Gd2S3 (space group Pnma); DFT-r2SCAN; ρ_calc 6.13 g/cm³; energy relative to competing phases -36 meV per atom; cohesion energy 5.73 eV per atom [experimental value: density 6.14 g/cm³ (α, pycnometry)]
TiGeF6 (space group P1); DFT-r2SCAN; ρ_calc 3.36 g/cm³; energy relative to competing phases -14 meV per atom; cohesion energy 4.83 eV per atom